When CaSnS3 [R-3] is calculated with r²SCAN, the rms atomic displacement of calcium per Cartesian direction at 0 K is 0.054 angstrom, the rms atomic displacement of tin per Cartesian direction at 0 K is 0.038 angstrom and the rms atomic displacement of sulfur per Cartesian direction at 0 K is 0.054 angstrom. When cubic Zn4P6ON12 [I-43m, #217] is calculated with r²SCAN, the rms atomic displacement of zinc per Cartesian direction at 0 K is 0.041 angstrom, the rms atomic displacement of phosphorus per Cartesian direction at 0 K is 0.036 angstrom, the rms atomic displacement of oxygen per Cartesian direction at 0 K is 0.055 angstrom and the rms atomic displacement of nitrogen per Cartesian direction at 0 K is 0.049 angstrom. We ran r²SCAN on CaMg6ZnO8 [P4/mmm] and found that its rms atomic displacement of calcium per Cartesian direction at 0 K is 0.039 angstrom, its rms atomic displacement of magnesium per Cartesian direction at 0 K is 0.050 angstrom, its rms atomic displacement of zinc per Cartesian direction at 0 K is 0.040 angstrom and its rms atomic displacement of oxygen per Cartesian direction at 0 K is 0.054 angstrom. When ScInF6 [R-3] is calculated with r²SCAN, the rms atomic displacement of scandium per Cartesian direction at 0 K is 0.043 angstrom, the rms atomic displacement of indium per Cartesian direction at 0 K is 0.036 angstrom and the rms atomic displacement of fluorine per Cartesian direction at 0 K is 0.069 angstrom. When rhombohedral Mg2FeAsO6 [R3, #146] is calculated with r2SCAN+U, the rms atomic displacement of magnesium per Cartesian direction at 0 K is 0.048 angstrom, the rms atomic displacement of iron per Cartesian direction at 0 K is 0.038 angstrom, the rms atomic displacement of arsenic per Cartesian direction at 0 K is 0.031 angstrom and the rms atomic displacement of oxygen per Cartesian direction at 0 K is 0.051 angstrom. When orthorhombic KBaMnO4 [Pnma, #62] is calculated with r2SCAN+U, the rms atomic displacement of potassium per Cartesian direction at 0 K is 0.064 angstrom, the rms atomic displacement of barium per Cartesian direction at 0 K is 0.039 angstrom, the rms atomic displacement of manganese per Cartesian direction at 0 K is 0.041 angstrom and the rms atomic displacement of oxygen per Cartesian direction at 0 K is 0.070 angstrom. When Ba2Ni3F10 [C2/m] is calculated with r2SCAN+U, the rms atomic displacement of barium per Cartesian direction at 0 K is 0.038 angstrom, the rms atomic displacement of nickel per Cartesian direction at 0 K is 0.040 angstrom and the rms atomic displacement of fluorine per Cartesian direction at 0 K is 0.064 angstrom. When cubic SrZr3O4F6 [Fm-3m, #225] is calculated with r²SCAN, the rms atomic displacement of strontium per Cartesian direction at 0 K is 0.045 angstrom, the rms atomic displacement of zirconium per Cartesian direction at 0 K is 0.031 angstrom, the rms atomic displacement of oxygen per Cartesian direction at 0 K is 0.051 angstrom and the rms atomic displacement of fluorine per Cartesian direction at 0 K is 0.060 angstrom. We ran r²SCAN on CaHfWO6 [P-31c] and found that its rms atomic displacement of calcium per Cartesian direction at 0 K is 0.050 angstrom, its rms atomic displacement of hafnium per Cartesian direction at 0 K is 0.032 angstrom, its rms atomic displacement of tungsten per Cartesian direction at 0 K is 0.029 angstrom and its rms atomic displacement of oxygen per Cartesian direction at 0 K is 0.055 angstrom. When trigonal SrAl2H2 [P-3m1, #164] is calculated with r²SCAN, the rms atomic displacement of strontium per Cartesian direction at 0 K is 0.046 angstrom, the rms atomic displacement of aluminum per Cartesian direction at 0 K is 0.055 angstrom and the rms atomic displacement of hydrogen per Cartesian direction at 0 K is 0.148 angstrom. We ran r2SCAN+U on Ag2FeF5 [Immm] and found that its rms atomic displacement of silver per Cartesian direction at 0 K is 0.048 angstrom, its rms atomic displacement of iron per Cartesian direction at 0 K is 0.042 angstrom and its rms atomic displacement of fluorine per Cartesian direction at 0 K is 0.071 angstrom. When monoclinic OsSbSe [P2_1/c, #14] is calculated with r²SCAN, the rms atomic displacement of osmium per Cartesian direction at 0 K is 0.025 angstrom, the rms atomic displacement of antimony per Cartesian direction at 0 K is 0.031 angstrom and the rms atomic displacement of selenium per Cartesian direction at 0 K is 0.034 angstrom.